First-principles data

[r²SCAN] orthorhombic K2 Li2 Se4 Ti1 (space group C222) (remark: doubtful): average electron effective mass = 1.70 m0
[LDA] rhombohedral Al3 B1 In1 N5 (space group R3m): average electron effective mass = 0.36 m0
[SCAN+rVV10] rhombohedral F6 Ge1 Hg1 (space group R-3): average electron effective mass = 0.53 m0
[GGA-PBEsol] tetragonal In1 N2 Y1 (space group I41/amd): average electron effective mass = 0.18 m0